According to PBEsol, Mg2ZnCdTe4 [P-4m2] (1 + 1 superlattice) has a mean electronic relative permittivity of 7.091 and a long-wavelength refractive index (mean over directions) of 2.663.
At the rev-vdW-DF2 level, tetragonal PbGeZn2O4 [P4mm] ((2,2) superlattice) shows a density of 6.140 g/cm³, a mean distance to the nearest neighbour of 2.068 Å, a lattice constant a of 3.912 Å, a lattice constant c of 16.77 Å, a mean distance from Pb to its 4 nearest neighbours of 2.324 Å and a mean distance from Ge to its 4 nearest neighbours of 2.170 Å.
According to PBEsol, tetragonal Fe2Co2NiPt [P4mm] ((2,2) superlattice) has a formation energy of 0.01 eV/atom.
At the PBE level, Al2AsP [P4/mmm] (1 + 1 superlattice) shows a formation energy of -0.26 eV/atom.
According to LDA, a sheet of InGaSeTe (two layers, turned 180°, Te over Se) (remark: doubtful) has an ionization potential of 5.74 eV.
According to PBE+D3(BJ), cubic CsPbCl3 (remark: doubtful: it includes the strain energy of another functional's geometry) has a formation energy of -1.65 eV/atom.
At the r2SCAN+D3(BJ) level, Ga6As4BiSb [P-4m2] (1 + 1 superlattice) (remark: doubtful: it includes the strain energy of another functional's geometry) shows a formation energy of -0.28 eV/atom.
At the PBE level, trigonal Al2B2N2AsP [P3m1] ((3,3) superlattice) shows an electron effective mass of 0.28 m_e.
At the PBE+D3(BJ) level, an atomically thin sheet of NbSSe (bilayer, 180° twist, Se above a hollow site) shows a density of states within about 0.2 eV of the Fermi level of 0.875 states/eV per atom and a binding energy of the two layers of 0.595 J/m².
At the PBEsol level, CsK3Cd2Hg2Sb4 [Pm] (1 + 1 superlattice) (remark: doubtful: it includes the strain energy of another functional's geometry) shows a formation energy of -0.36 eV/atom.
According to r2SCAN, half-Heusler MnCoSb (remark: doubtful) has a magnetic moment of 1.04 μB/atom. In the lab, MnCoSb (F-43m) shows a saturation moment per atom of 1.33 μB (C1b).
According to PBE0, hexagonal-diamond Ge [P63/mmc] has a calculated band gap of 0.91 eV.
According to revPBE+D3(BJ), trigonal ordered Ga0.5Al0.5Bi [P3m1] has a volume of 31.5 Å³/atom.
At the revPBE level, trigonal Hf2S2TeSe [P3m1] ((1,1) superlattice) (remark: doubtful: it includes the strain energy of another functional's geometry) shows a formation energy of -1.25 eV/atom.
At the PBEsol level, SnGeSi2O8 [Pm] (2 + 2 superlattice) shows a volume of 9.3 Å³/atom.
At the PBEsol level, half-Heusler ZrPdSn shows a hole mass (harmonic mean over directions) of 0.578 m_e.
At the LDA level, monoclinic Ti2TaNbMo4 [P21/m] ((2,2) superlattice) (remark: doubtful: it includes the strain energy of another functional's geometry) shows a formation energy of -0.07 eV/atom.
At the r2SCAN+rVV10 level, an atomically thin sheet of WS2 (two monolayers stacked with a 180° twist, sulfur above tungsten) shows a binding energy of the two layers of 0.342 J/m².
According to PET-MAD-S 1.6 (machine-learned potential), orthorhombic In4P2SbAs [Pmm2] ((1,1) superlattice) has a formation energy of -0.31 eV/atom.
At the PBEsol level, bcc Fe shows a density of states within about 0.4 eV of the Fermi level of 0.939 states/eV per atom, a spin polarisation near the Fermi level of 35.08 %, a largest spin moment on one atom of 2.084 μB, a Drude plasma energy (mean over directions) of 7.050 eV and a resistivity times mean free path, ρλ (mean over directions) of 5.040 10⁻¹⁶ Ω m². When Fe (Im-3m) is measured, the ordered moment is 2.22 μB (bcc, for Fe, polarised neutron diffraction) and the plasma energy is 4.1 eV.
At the PBE level, monoclinic HfTiGe2Si2 [P2] ((2,2) superlattice) shows a density of 7.346 g/cm³, a mean distance to the nearest neighbour of 2.617 Å, a lattice constant a of 6.192 Å, a lattice constant b of 5.043 Å, a lattice constant c of 6.196 Å and a β of the conventional cell of 91.57 °.
According to PBE, Au2Pd3 [Immm] has a formation energy of -0.07 eV/atom.
At the PBEsol level, tetragonal ordered Mg0.5Cd0.5O [P-4m2] shows an electron effective mass of 0.21 m_e.
According to PBEsol, MnCoPt3Ni3 [Pmm2] (1 + 1 superlattice) has a magnetic moment of 1.04 μB/atom.
According to PBEsol, rhombohedral SnCdS2 [R-3m] has a lattice constant a of 3.975 Å, a lattice constant c of 19.11 Å, a density of 5.624 g/cm³, a mean distance to the nearest neighbour of 2.763 Å and a mean distance from S to its 6 nearest neighbours of 2.795 Å.
At the PBE level, trigonal NiPd [P-3m1] ((4,4) superlattice) (remark: doubtful) shows a magnetic moment of 0.47 μB/atom.
At the PBE+D3(BJ) level, a sheet of TaS2 shows a work function of 5.88 eV.
At the rev-vdW-DF2 level, an atomically thin sheet of GeBiSbSe4 (2L, θ = 180°, Se atop Se) (remark: doubtful) shows a work function of 4.81 eV.
According to PBEsol, monoclinic La2MnCoSiGe [Pm] ((2,2) superlattice) has a magnetic moment of 0.16 μB/atom.
At the PBEsol level, tetragonal PbTiO3 (remark: doubtful: it relaxed to a cell whose proportions differ from the given one's by over 8%) shows a hole mass (harmonic mean over directions) of 0.466 m_e.
According to SevenNet-l3i5+D3(BJ) (machine-learned potential), an atomically thin sheet of SnO2 has a formation energy of -1.50 eV/atom.
At the LDA level, trigonal MgSn2I3Br3 [P31m] ((1,1) superlattice) shows a density of 4.947 g/cm³, a mean distance to the nearest neighbour of 2.805 Å, a lattice constant a of 7.305 Å, a lattice constant c of 6.407 Å, a mean distance from Br to its 3 nearest neighbours of 2.857 Å and a mean distance from I to its 3 nearest neighbours of 3.034 Å.